Formula, System, Method, Average DOS within approximately ±0.2 eV of the Fermi level [states/eV per atom], Average Fermi velocity [10⁵ m/s]
fcc Ag, under 6 GPa pressure, SCC-DFTB (tight binding), 0.322, 11.97